Q: What does r2SCAN give for HfO2 with the monoclinic P21/c structure and 12.5% cationic substitution by Ti (in-plane cell vectors of the polar phase's (111) plane scaled by +2% biaxial strain, own orientation of lowest energy, one special quasi-random Hf28Ti4O64 cell) (remark: not checked against measurements)?
A: The smallest pseudocubic lattice constant is 4.913 Å, the intermediate pseudocubic lattice parameter is 5.103 Å and the longest pseudocubic lattice parameter is 5.272 Å.

Q: What does LDA give for vacancy-compensated P21/c HfO2 with 6.25 cation% Y and 1.56% of the O sites empty (dopants filling adjacent cation layers in sequence, layer normal along c of the polar phase) (fully relaxed Hf30Y2O63 supercell) (remark: not checked against measurements)?
A: The smallest pseudocubic lattice constant is 5.079 Å, the intermediate pseudocubic lattice parameter is 5.150 Å and the longest pseudocubic lattice parameter is 5.238 Å.

Task: estimate the PBEsol result for ZrO2 in the tetragonal P42/nmc phase with 25% cerium substitution on the cation sublattice (zero stress, one Zr24Ce8O64 special quasirandom structure (SQS)).
Answer: smallest pseudocubic lattice constant 5.155 Å, intermediate pseudocubic lattice parameter 5.161 Å and longest pseudocubic lattice parameter 5.232 Å

Q: What does r²SCAN+rVV10 give for HfO2 with the monoclinic P21/c structure and dual cation substitution by Lu (3.12%) and Nb (3.12%) (zero stress, one Hf30LuNbO64 special quasirandom structure (SQS)) (remark: not checked against measurements)?
A: The smallest pseudocubic lattice constant is 5.091 Å, the intermediate pseudocubic lattice parameter is 5.186 Å and the longest pseudocubic lattice parameter is 5.260 Å.

Task: estimate the r²SCAN+rVV10 result for tetragonal (P42/nmc) ZrO2 with Ba on 6.25% of the cation sites and compensating vacancies on 3.12% of the O sites (clamped to the polar phase's (111) plane at 0% biaxial strain, in its own lowest orientation, one quasi-random Zr30Ba2O62 cell) (remark: not checked against measurements; the tetragonal cell is distorted, and is tetragonal only on average).
Answer: smallest pseudocubic lattice constant 5.122 Å, intermediate pseudocubic lattice parameter 5.149 Å and longest pseudocubic lattice parameter 5.200 Å

Task: estimate the LDA result for Hf0.5Zr0.5O2 in the tetragonal P42/nmc phase with 6.25% silicon substitution on the cation sublattice (in-plane cell vectors of the polar phase's (001) plane scaled by +1% biaxial strain, own orientation of lowest energy, one special quasi-random Hf15Zr15Si2O64 cell) (remark: not checked against measurements; the tetragonal cell is distorted, and is tetragonal only on average).
Answer: smallest pseudocubic lattice constant 4.971 Å, intermediate pseudocubic lattice parameter 5.029 Å and longest pseudocubic lattice parameter 5.279 Å

Q: What does r²SCAN+rVV10 give for antipolar orthorhombic (Pbca) ZrO2 doped with 25 cat.% Sn (zero stress, one Zr24Sn8O64 special quasirandom structure (SQS)) (remark: not checked against measurements)?
A: The smallest pseudocubic lattice constant is 5.023 Å, the intermediate pseudocubic lattice parameter is 5.077 Å and the longest pseudocubic lattice parameter is 5.239 Å.

Q: What does PBEsol give for tetragonal (P42/nmc) ZrO2 with Gd on 12.5% of the cation sites, Ti on 6.25% of the cation sites and compensating vacancies on 3.12% of the O sites (stress-free, one quasi-random Zr26Gd4Ti2O62 cell) (remark: not checked against measurements; the tetragonal cell has distorted in this method)?
A: The smallest pseudocubic lattice constant is 5.104 Å, the intermediate pseudocubic lattice parameter is 5.126 Å and the longest pseudocubic lattice parameter is 5.163 Å.